Computed values

formula & symmetry & case & method & remark & result \\
\hline
SrCdSi & P63/mmc & - & WC & - & lowest ω_opt(Γ) (< 0 if imaginary) 28.14 1/cm \\
TaCuAl & Imma & - & PBEsol & - & lowest ω_opt(Γ) (< 0 if imaginary) 113.3 1/cm \\
In2Al2NP3 & Pmm2 & under uniaxial strain of -1.5% in the [010] direction & PET-OMAD-S (machine-learned potential) & - & lowest ω_opt(Γ) (< 0 if imaginary) 63.24 1/cm \\
CoRh7 & Fm-3m & - & PET-OMat-S (machine-learned potential) & not the ground state & lowest ω_opt(Γ) (< 0 if imaginary) 106.3 1/cm \\
Cs4HgP2 & R-3m & - & PBEsol+D3(BJ) & - & lowest ω_opt(Γ) (< 0 if imaginary) 33.70 1/cm \\
InGaB2N4 & R3m & - & PBEsol & - & lowest ω_opt(Γ) (< 0 if imaginary) 67.23 1/cm \\
Y2Pd4SnSi3 & Amm2 & - & r²SCAN & - & lowest ω_opt(Γ) (< 0 if imaginary) 75.22 1/cm \\
CuPd2Sn & Fm-3m & - & PET-OMat-S (machine-learned potential) & - & lowest ω_opt(Γ) (< 0 if imaginary) 115.2 1/cm \\
SrPt3Si2 & P6/mmm & in the unit cell of SrPt3Ga2 & r²SCAN & - & lowest ω_opt(Γ) (< 0 if imaginary) -75.62 1/cm \\
MgWPd6 & P4/mmm & - & PBEsol & - & lowest ω_opt(Γ) (< 0 if imaginary) 109.3 1/cm \\
In2Ga5P6Sb & R3m & - & PBEsol & - & lowest ω_opt(Γ) (< 0 if imaginary) 31.51 1/cm \\
BeZn4Te5 & R3m & - & PET-OMAD-S (machine-learned potential) & - & lowest ω_opt(Γ) (< 0 if imaginary) 30.33 1/cm; average lattice thermal conductivity at 300 K 15.54 W/(m K); in-plane (⊥ c) lattice thermal conductivity at 300 K 16.44 W/(m K); isotopically pure lattice thermal conductivity κ_pure at 300 K, averaged over x, y and z 16.17 W/(m K) \\
Ca2Zn3Si & R-3m & - & HSE06 & - & lowest ω_opt(Γ) (< 0 if imaginary) 90.34 1/cm \\
Pb2Zn4S5Se & R3m & - & r²SCAN & - & lowest ω_opt(Γ) (< 0 if imaginary) -27.49 1/cm \\
La4Hg3Zn & P4/mmm & pressure: 8 GPa & MACE-MPA-0 (machine-learned potential) & - & lowest ω_opt(Γ) (< 0 if imaginary) 42.09 1/cm \\
kagome FeGe & - & under uniaxial strain of -2.4% in the [1-100] direction & PBEsol & - & lowest ω_opt(Γ) (< 0 if imaginary) 127.3 1/cm \\
In2SnS & I-42d & under uniaxial strain of +0.75% in the [110] direction & PBEsol & - & lowest ω_opt(Γ) (< 0 if imaginary) 37.03 1/cm \\
Ni2P & Fm-3m & - & PET-OMat-S (machine-learned potential) & - & lowest ω_opt(Γ) (< 0 if imaginary) 228.8 1/cm \\
β-MgAgSb & P4/nmm & +1.5% biaxial strain in the (100) plane & PBEsol & - & lowest ω_opt(Γ) (< 0 if imaginary) 36.93 1/cm \\
NbRuRhGa & F-43m & - & LDA & - & lowest ω_opt(Γ) (< 0 if imaginary) 151.4 1/cm \\
Ru2Al3 & I4/mmm & under uniaxial strain of -1% in the [100] direction & r²SCAN & - & lowest ω_opt(Γ) (< 0 if imaginary) 149.0 1/cm \\
InGa5P4As2 & P3m1 & - & PET-OMat-S (machine-learned potential) & - & lowest ω_opt(Γ) (< 0 if imaginary) 35.23 1/cm \\
AgAlSe2 & P3m1 & - & r²SCAN & - & lowest ω_opt(Γ) (< 0 if imaginary) 41.33 1/cm \\
stannite-type Cu2CdSiTe4 & - & - & r²SCAN & - & lowest ω_opt(Γ) (< 0 if imaginary) 44.71 1/cm \\
KInO2 & P63/mmc & biaxial ε∥ = -1%, (11-20) plane & PBEsol & - & lowest ω_opt(Γ) (< 0 if imaginary) 55.13 1/cm; mean clamped-ion dielectric constant 3.963; orientationally averaged refractive index in the long-wavelength limit 1.991 \\
Ca2H2BrI & P4mm & on the lattice of Sr2H2BrI & PBEsol & - & lowest ω_opt(Γ) (< 0 if imaginary) 56.14 1/cm; mean clamped-ion dielectric constant 4.369; orientationally averaged refractive index in the long-wavelength limit 2.090; double refraction (ne − no) -0.022 \\
LiSrCuF6 & P312 & under uniaxial strain of +1.5% in the [1-100] direction & SevenNet-0 (machine-learned potential) & - & lowest ω_opt(Γ) (< 0 if imaginary) 81.58 1/cm \\
CsCuSe & Cmcm & -1.2% uniaxial strain along [100] & LDA & - & lowest ω_opt(Γ) (< 0 if imaginary) 22.11 1/cm \\
BeCu2SiS4 & I-42m & biaxial ε∥ = +2%, (100) plane & r²SCAN & - & lowest ω_opt(Γ) (< 0 if imaginary) 106.5 1/cm; mean clamped-ion dielectric constant 6.571; orientationally averaged refractive index in the long-wavelength limit 2.563 \\
PdNi2Ga & P4/mmm & biaxial ε∥ = -0.8%, (110) plane & HSE06 & doubtful: it relaxed to a cell whose proportions differ from the given one's by over 8% & lowest ω_opt(Γ) (< 0 if imaginary) 114.5 1/cm \\
Sn2OFBr & Cmme & - & PBEsol & - & lowest ω_opt(Γ) (< 0 if imaginary) 38.73 1/cm; mean clamped-ion dielectric constant 6.458; orientationally averaged refractive index in the long-wavelength limit 2.541 \\
Cd3HgS3Te & R3m & - & LC-ωPBE & - & lowest ω_opt(Γ) (< 0 if imaginary) 35.66 1/cm \\